Formula	System	Method	Calculated band-gap energy [eV]
BiCl3	sheet	GGA-PBEsol	3.38